First-principles data

Formula & Case & Method & Remark & Relative energy referenced to the average of the two adjacent charge states (if positive, not stable at any Fermi level) [eV] \\
\hline
reduced-density amorphous InGaZnO4 (ρ = 4.75 g cm⁻³) & O vacancy holding two H (charge +1; as two H on metals; the missing O was bonded to 1 In and 3 Zn; nearest metals Zn at 1.8 Å, In at 2.0 Å, Zn at 2.1 Å, Zn at 3.0 Å and Zn at 3.1 Å) & HSE06 & not checked against measurements; a learned potential made the glass; the structure isn't a minimum in HSE06 & 2.27 \\